| Formula | Case | Functional | Remark | Result |
|---|---|---|---|---|
| otherwise H-covered diamond(001)-2×1 | reaction Cl* + H* → HCl(g) (recombinative desorption) at the two atoms of one dimer (C-Cl and C-H), 1.01 nm² cell | HSE06-D3(BJ)//r2SCAN+rVV10 with a CCSD(T) cluster correction | r2SCAN+rVV10 missed its lab check on barriers; the products lie above the transition state; the saddle covers only part of the step | forward reaction barrier, Ea,fwd 3.11 eV; maximum uphill energy along the full pathway through desorption, from any state to any later one 3.11 eV |
| hydroxylated (001) surface of anatase TiO2 with 4.7 terminal OH per nm² | etch step *Ti + *OH + HF(g) + H2O(g) → *Ti-F + H2O(g) + H2O(g) (HF turning OH into H2O, with H2O as the proton's relay), cell area 1.28 nm² | rev-vdW-DF2//r2SCAN+rVV10 | not checked against measurements | activation energy from the adsorbed state 0.62 eV; energy of the TS referenced to the separated reactants -0.84 eV |